Calculated properties

film of NiSb on CdTe(001) by r²SCAN with HSE06 band edges (remark: this method failed a lab check: a barrier's change between two contacts on one III–V crystal; this method failed a lab check: a barrier's change between two nitrides or other such compounds on Si or Ge) → φBn 0.75 eV, φBp 0.49 eV
P-6m2 LiPd(10-10) on P4mm PbTiO3(100) by r²SCAN+rVV10 → shortest distance across the interface 1.83 Å, interface dipole barrier -0.52 eV
film of HfH2 on AlN(0001) by DFT (r2SCAN) → interface energy E_int 2.11 J m⁻²
NaCl(001) (rock salt type)–Nb(110) interface by r²SCAN+rVV10 (remark: this method failed a lab check: a work of adhesion's change between two substrates) → work of interfacial separation per unit area 0.40 J m⁻², W_adh (upper limit 2 × metal surface energy) 0.40 J m⁻², contact angle θ 147 degrees
I-4 Ni3P(110) on Fd-3m C(111) by r²SCAN+rVV10 with HSE06 band edges (remark: this method failed a lab check: a barrier's change between two metals on one substrate) → φBn 4.30 eV, φBp 1.00 eV
monoclinic Ba2ZnO3(001)/cubic GaAs(100) interface by r²SCAN+rVV10 with HSE06 band edges → Ev(Ba2ZnO3) - Ev(GaAs) -2.55 eV, Ec(Ba2ZnO3) - Ec(GaAs) 0.61 eV
ScNiGa2 on AlAs(001) by r²SCAN with HSE06 band edges (remark: this method failed its lab check) → φBn 0.59 eV, φBp 1.40 eV
cubic InTe(111) on a trigonal SnSe2(0001) substrate by r²SCAN+rVV10 (remark: this method failed a lab check: work of separation) → interface separation energy 0.61 J m⁻²
film of Sb3Pt on Al2O3 by r²SCAN with HSE06 band edges (remark: a learned potential made the glass; doubtful) → φBp 3.672 eV
GaPO4(01−12) (berlinite type)–CuZn(110) interface by r²SCAN+rVV10 → film–substrate separation 2.02 Å
chlorine in an interstitial site at the Si(111)/C49-TiSi2(131) interface, 1.3×10¹⁴ per cm² by DFT (r2SCAN) (remark: another sort of site lies lower; a lone dopant may differ; an idealized interface; this method failed its lab check) → E_rel of an interstitial in bulk Si vs. the main interface site 2.30 eV, interfacial interstitial energy relative to the main interface site 0.00 eV, relative energy (Si site in the 2nd Si atomic layer vs. main interface site) -0.19 eV, ΔE (Si-substitutional, 1st atomic layer of C49-TiSi2, vs. main interface site) -0.33 eV, interstitial impurity energy in bulk C49-TiSi2 relative to the main interface site 5.53 eV, substitutional impurity energy on the Si site in bulk C49-TiSi2, relative to the main interface site 2.48 eV
Ti3Mg on amorphous ZrO2 by DFT (r2SCAN) (remark: a learned potential made the glass; this method failed a lab check: effective work function on HfO₂) → metal gate effective work function 3.610 eV
monolayer TiS3 on TiC(100) by r²SCAN+rVV10 → unrelaxed work of adhesion 0.511 J m⁻², vertical separation dz at the interface 3.088 Å, WF of the contact 4.621 eV, vacuum level change (sheet-covered minus bare surface) 0.341 eV
PtSi(001)/Si(001) interface with S substituted for Si, 0.84×10¹⁴ per cm² by hybrid DFT (HSE06) (remark: another sort of site lies lower; an idealized interface; the same calculation in r2SCAN failed its lab check) → ΔΦBn (doped − undoped) -0.41 eV
cubic YSb(100)/cubic LiZnN(100) Schottky contact by r²SCAN+rVV10 with HSE06 band edges (remark: this method failed a lab check: a barrier's change between two metals on one substrate) → φBn 1.15 eV, φBp 0.75 eV
Si2N2O(010) (sinoite type)–Zr(0001) interface by r²SCAN+rVV10 with HSE06 band edges → φBn 3.20 eV
orthorhombic BaZnOS(010)/hexagonal InN(11-20) interface by r²SCAN+rVV10 with HSE06 band edges → Ev(BaZnOS) - Ev(InN) -0.68 eV, Ec(BaZnOS) - Ec(InN) 2.02 eV
In0.5625Al0.4375As0.875Sb0.125–AlGaSb (37.5% Al) heterointerface, coherently strained to (110)-oriented GaP0.125Sb0.875 by HSE06+SOC → Ec(Al0.375Ga0.625Sb) - Ec(In0.5625Al0.4375As0.875Sb0.125) 0.686 eV, Ev(In0.5625Al0.4375As0.875Sb0.125) - Ev(Al0.375Ga0.625Sb) -0.647 eV, computed Eg(In0.5625Al0.4375As0.875Sb0.125) 0.870 eV, computed Eg(Al0.375Ga0.625Sb) 0.908 eV
orthorhombic Zn2SnO4(001) [spinel (100)] on a tetragonal BaO2(001) substrate by r²SCAN+rVV10 → interface separation energy 0.80 J m⁻², shortest distance across the interface 2.05 Å, interface dipole barrier 0.91 eV
hexagonal WS2(0001) on a tetragonal AgAlTe2(103) substrate by r²SCAN+rVV10 → interface separation energy 0.21 J m⁻², shortest distance across the interface 2.68 Å, interface dipole barrier -0.34 eV
Cl interstitial at the interface between Si0.5Ge0.5 and the Ge(001) substrate, 1.55×10¹⁴ per cm² by DFT (r2SCAN) (remark: the alloy is an ordered stand-in) → interface segregation energy E_seg with respect to bulk Ge -0.18 eV, E_seg (relative to bulk Si0.5Ge0.5) 0.01 eV, E(impurity in Si0.5Ge0.5) − E(impurity in Ge) -0.20 eV
crystalline Ti3Ru on amorphous HfSiO4 with 7 O/nm² between them by DFT (r2SCAN) (remark: a learned potential made the glass) → Φm,vac (separated metal slab) 4.006 eV, unrelaxed W_sep 2.259 J m⁻²
4H-SiC–Al0.8Ba0.2O1.4 interface by r²SCAN with hybrid band edges (remark: a learned potential made the glass; this method failed a lab check: barrier for electrons) → Ec(Al0.8Ba0.2O1.4) - Ec(4H-SiC) 0.839 eV
cubic Tl2PtCl6(100) on a HfO2(001) [Pbca] substrate by r²SCAN+rVV10 → interface separation energy 0.28 J m⁻², shortest distance across the interface 2.67 Å, interface dipole barrier -0.88 eV
monolayer MoTe2 on Mg(0001) by r²SCAN+rVV10 → unrelaxed work of adhesion 0.371 J m⁻², vertical separation dz at the interface 3.113 Å, WF of the contact 3.944 eV, vacuum level change (sheet-covered minus bare surface) 0.236 eV
film of largely disordered Mg3Hf on Al2O3, interfacial oxygen 7 nm⁻² by DFT (r2SCAN) (remark: a learned potential made the glass; this method failed its lab check) → metal gate effective work function 3.397 eV
SiC(111)A [F-43m]/cubic BP(111)B interface, coincidence cell 4 by r²SCAN+rVV10 (remark: not checked against measurements) → Ev(SiC) - Ev(BP) -1.11 eV, Ec(SiC) - Ec(BP) -0.80 eV
cubic Ge(110)/orthorhombic MoO3(100) interface by r²SCAN+rVV10 with HSE06 band edges → Ev(Ge) - Ev(MoO3) 3.09 eV, Ec(Ge) - Ec(MoO3) 0.56 eV
GaN–Zn0.9Sr0.1O interface by DFT (r2SCAN) (remark: a learned potential made the glass) → gate dielectric density 5.113 g/cm³, ion-clamped dielectric constant of the insulator 4.025
Pt3Sn(111) on ZrO2(210) (polar orthorhombic hafnia structure) by r²SCAN+rVV10 with HSE06 band edges → φBn 2.64 eV
GaSe on TeO2 by r²SCAN+rVV10 with HSE06 band edges → Ec(GaSe) - Ec(TeO2) -0.386 eV
cubic HfB12(110)/cubic CdSe(110) Schottky contact by r²SCAN+rVV10 with HSE06 band edges (remark: this method failed a lab check: a barrier's change between two metals on one substrate) → φBn 0.02 eV, φBp 1.37 eV